Calculated properties

PBEsol run on orthorhombic Fr₂Ni₃S₄ (Fmmm) finished: lowest optical phonon at the zone centre (negative if imaginary) = 45.07 cm⁻¹
PET-OMat-S (machine-learned potential) run on tetragonal Ti₄CrGe₃ (I4/mcm) finished: lowest optical phonon at the zone centre (negative if imaginary) = 109.0 cm⁻¹
PET-MAD-S 1.6 (machine-learned potential) run on tetragonal CaRuCuSi₂ (I4̄m2) finished: lowest optical phonon at the zone centre (negative if imaginary) = 165.2 cm⁻¹
PBEsol run on tetragonal Ti₂Nb₂CN₃ (P4mm) finished: lowest optical phonon at the zone centre (negative if imaginary) = 151.0 cm⁻¹
EAM (force field) run on hexagonal CoNiCu₂ (P6̄m2) finished: lowest optical phonon at the zone centre (negative if imaginary) = 81.44 cm⁻¹
PET-MAD-S 1.6 (machine-learned potential) run on trigonal Ta₁₀Ge₇ (P3̄1m) finished: lowest optical phonon at the zone centre (negative if imaginary) = 71.62 cm⁻¹
PBEsol run on orthorhombic ordered In₀.₈Ga₀.₂As₀.₈Sb₀.₂ (Imm2) finished: lowest optical phonon at the zone centre (negative if imaginary) = 33.10 cm⁻¹
SevenNet-l3i5 (machine-learned potential) run on ScTiO (P4/nmm) (remark: doubtful: it relaxed to a cell whose proportions differ from the given one's by over 8%) finished: lowest optical phonon at the zone centre (negative if imaginary) = 123.6 cm⁻¹
PET-MAD-S 1.6 (machine-learned potential) run on tetragonal MgLaY (I4mm) finished: lowest optical phonon at the zone centre (negative if imaginary) = 95.07 cm⁻¹
PET-OMat-S (machine-learned potential) run on monoclinic Pd₈ZnIn₂ (C2/m) finished: lowest optical phonon at the zone centre (negative if imaginary) = 67.32 cm⁻¹
PET-OMat-S (machine-learned potential) run on monoclinic IrCu (C2/m) finished: lowest optical phonon at the zone centre (negative if imaginary) = 82.57 cm⁻¹
PET-OMAD-S (machine-learned potential) run on monoclinic ordered LaP₀.₈Sb₀.₂ (C2/m) finished: lowest optical phonon at the zone centre (negative if imaginary) = 59.44 cm⁻¹
PBEsol run on monoclinic LiRuO₃ (P2₁/m) finished: lowest optical phonon at the zone centre (negative if imaginary) = 61.32 cm⁻¹
SevenNet-l3i5+D3(BJ) (machine-learned potential) run on cubic BaSrPt (F4̄3m) finished: lowest optical phonon at the zone centre (negative if imaginary) = 73.65 cm⁻¹
PET-MAD-S 1.6 (machine-learned potential) run on rhombohedral CaScSe₂ (R3̄m) finished: lowest optical phonon at the zone centre (negative if imaginary) = 144.8 cm⁻¹
PBEsol run on tetragonal Zr₅RhZn₄ (P4/mmm) finished: lowest optical phonon at the zone centre (negative if imaginary) = 50.37 cm⁻¹